DFT results

La2IrPd (P21/m); r2SCAN; elastic constant (C44): 24.8 GPa; elastic constant (C55): 20.6 GPa; elastic constant (C66): 35.2 GPa; elastic constant (C15): 3.1 GPa; elastic constant (C25): 0.1 GPa; elastic constant (C35): -7.1 GPa
Ca4Zn3In (I4/mmm); r2SCAN; elastic constant (C11): 77.2 GPa; elastic constant (C12): 3.3 GPa; elastic constant (C13): 28.8 GPa; elastic constant (C33): 54.9 GPa; elastic constant (C44): 35.0 GPa; elastic constant (C66): 11.8 GPa
La3NiRh2Sn3 (P-62m); r2SCAN; elastic constant (C11): 139 GPa; elastic constant (C12): 67.4 GPa; elastic constant (C13): 73.3 GPa; elastic constant (C33): 154 GPa; elastic constant (C44): 47.7 GPa
AlAu4La2Zn3 (P-4m2); r2SCAN; elastic constant (C11): 136 GPa; elastic constant (C12): 60.0 GPa; elastic constant (C13): 91.9 GPa; elastic constant (C33): 115 GPa; elastic constant (C44): 24.2 GPa; elastic constant (C66): 2.4 GPa
B3C2Gd2 (Cmmm); r2SCAN; elastic constant (C11): 269 GPa; elastic constant (C12): 7.0 GPa; elastic constant (C13): 104 GPa; elastic constant (C22): 566 GPa; elastic constant (C23): 27.0 GPa; elastic constant (C33): 264 GPa
SrCuSbSe3 (P21/m); r²SCAN+rVV10; elastic constant (C44): 20.8 GPa; elastic constant (C55): 21.5 GPa; elastic constant (C66): 42.7 GPa; elastic constant (C15): -3.7 GPa; elastic constant (C25): -2.2 GPa; elastic constant (C35): -0.7 GPa
LaO3Tm (Pnma); r2SCAN; elastic constant (C11): 270 GPa; elastic constant (C12): 104 GPa; elastic constant (C13): 119 GPa; elastic constant (C22): 222 GPa; elastic constant (C23): 106 GPa; elastic constant (C33): 262 GPa
Dy2MoO6 (C2/c); r2SCAN; elastic constant (C46): 10.2 GPa
FeO8P2Te (P-1); r²SCAN+U; elastic constant (C44): 15.2 GPa; elastic constant (C55): 21.1 GPa; elastic constant (C66): 12.8 GPa; elastic constant (C14): -2.8 GPa; elastic constant (C15): 6.3 GPa; elastic constant (C16): 6.7 GPa
Ba2Ni2Rh (R-3m); r²SCAN+rVV10; elastic constant (C11): 114 GPa; elastic constant (C12): 46.1 GPa; elastic constant (C13): 3.9 GPa; elastic constant (C33): 38.5 GPa; elastic constant (C44): 0.9 GPa; elastic constant (C14): 0.0 GPa
La3Rh2Zn4 (C2/m); r2SCAN; elastic constant (C11): 83.9 GPa; elastic constant (C12): 70.4 GPa; elastic constant (C13): 47.8 GPa; elastic constant (C22): 105 GPa; elastic constant (C23): 70.6 GPa; elastic constant (C33): 83.4 GPa
Rh5Ti (Cmmm); r2SCAN; elastic constant (C44): 174 GPa; elastic constant (C55): 180 GPa; elastic constant (C66): 175 GPa
IrLiNd2O6 (P21/c); r2SCAN; elastic constant (C11): 185 GPa; elastic constant (C12): 94.5 GPa; elastic constant (C13): 91.3 GPa; elastic constant (C22): 146 GPa; elastic constant (C23): 99.1 GPa; elastic constant (C33): 222 GPa
Ba2AuGaN (P21/m); r²SCAN+rVV10; elastic constant (C46): -0.4 GPa
Sr2LuIrO6 (P21/c); r2SCAN; elastic constant (C46): 0.6 GPa
C13H13NO (P-1); r²SCAN+rVV10; elastic constant (C45): -1.1 GPa; elastic constant (C46): -1.4 GPa; elastic constant (C56): 0.5 GPa
Ir3Mg2Si (Cmmm); r2SCAN; elastic constant (C11): 335 GPa; elastic constant (C12): 90.2 GPa; elastic constant (C13): 111 GPa; elastic constant (C22): 343 GPa; elastic constant (C23): 137 GPa; elastic constant (C33): 371 GPa
B2O6SiSr (R-3); r2SCAN; elastic constant (C11): 365 GPa; elastic constant (C12): 86.6 GPa; elastic constant (C13): 88.5 GPa; elastic constant (C33): 146 GPa; elastic constant (C44): 44.9 GPa; elastic constant (C14): 17.4 GPa
ScPd8Al2 (Immm); r2SCAN; elastic constant (C44): 62.6 GPa; elastic constant (C55): 69.7 GPa; elastic constant (C66): 69.0 GPa
GaSb3Se6 (Cmc21); r²SCAN+rVV10 (remark: elastically unstable); elastic constant (C11): 54.1 GPa; elastic constant (C12): 8.1 GPa; elastic constant (C13): 13.9 GPa; elastic constant (C22): 31.6 GPa; elastic constant (C23): 8.8 GPa; elastic constant (C33): 32.0 GPa
Ag2AuGe (F-43m); r2SCAN (remark: elastically unstable); elastic constant (C11): 104 GPa; elastic constant (C12): 106 GPa; elastic constant (C44): 27.8 GPa
C9H10Br2O (P-1); r²SCAN+rVV10; elastic constant (C11): 19.1 GPa; elastic constant (C12): 10.6 GPa; elastic constant (C13): 5.4 GPa; elastic constant (C22): 29.3 GPa; elastic constant (C23): 9.4 GPa; elastic constant (C33): 25.3 GPa
MnNbO4 (P2/c); r²SCAN+U (remark: elastically unstable); elastic constant (C11): 260 GPa; elastic constant (C12): 151 GPa; elastic constant (C13): 150 GPa; elastic constant (C22): 262 GPa; elastic constant (C23): 125 GPa; elastic constant (C33): 385 GPa
Cs2O6P2Sr (R-3m); r2SCAN; elastic constant (C11): 120 GPa; elastic constant (C12): 45.3 GPa; elastic constant (C13): 37.7 GPa; elastic constant (C33): 88.0 GPa; elastic constant (C44): 30.1 GPa; elastic constant (C14): -8.7 GPa
C3Ta2Zr (Immm); r2SCAN; elastic constant (C11): 579 GPa; elastic constant (C12): 125 GPa; elastic constant (C13): 205 GPa; elastic constant (C22): 650 GPa; elastic constant (C23): 125 GPa; elastic constant (C33): 578 GPa
langasite-type Ge2La3O14SbZn3; r2SCAN; elastic constant (C11): 154 GPa; elastic constant (C12): 89.7 GPa; elastic constant (C13): 92.2 GPa; elastic constant (C33): 229 GPa; elastic constant (C44): 40.6 GPa; elastic constant (C14): 5.2 GPa
HoCrB4 (Pbam); r2SCAN; elastic constant (C44): 217 GPa; elastic constant (C55): 215 GPa; elastic constant (C66): 241 GPa
PdTe5 (P2/m); r²SCAN+rVV10; elastic constant (C46): -9.3 GPa
GaSe2Y3 (Immm); r2SCAN; elastic constant (C11): 117 GPa; elastic constant (C12): 21.6 GPa; elastic constant (C13): 68.6 GPa; elastic constant (C22): 181 GPa; elastic constant (C23): 22.2 GPa; elastic constant (C33): 129 GPa
Ni5Sc6 (Immm); r2SCAN; elastic constant (C44): 30.6 GPa; elastic constant (C55): 50.2 GPa; elastic constant (C66): 36.9 GPa
PdSeTe2Y4 (P2/m); r²SCAN+rVV10; elastic constant (C11): 109 GPa; elastic constant (C12): 39.9 GPa; elastic constant (C13): 47.2 GPa; elastic constant (C22): 116 GPa; elastic constant (C23): 52.3 GPa; elastic constant (C33): 99.8 GPa
MgRh4Sc3 (R-3m); r2SCAN; elastic constant (C11): 228 GPa; elastic constant (C12): 101 GPa; elastic constant (C13): 105 GPa; elastic constant (C33): 223 GPa; elastic constant (C44): 68.9 GPa; elastic constant (C14): 6.5 GPa